Calculated properties

1. H transfer to the surface, BH₂OC(CF₃)(CHC(CF₃)(O))* → BHOC(CF₃)(CHC(CF₃)(O))* + H*, on Ir(111): harmonic transition-state theory on r²SCAN+rVV10//rev-vdW-DF2 (remark: the same calculation in rev-vdW-DF2 missed its lab check on barriers; a bond is so stretched that an adsorbate may be little more than its pieces; the saddle has no imaginary mode on a rigid slab; the barrier may be too low, as DFT didn't follow the whole path; the barrier may be far too high, as the path may not begin at the reactant's lowest pose) decadic logarithm of the forward rate coefficient in s⁻¹ at 200 °C 9.0, decadic logarithm of the forward rate coefficient in s⁻¹ at 300 °C 9.6, decadic logarithm of the forward rate coefficient in s⁻¹ at 400 °C 10.1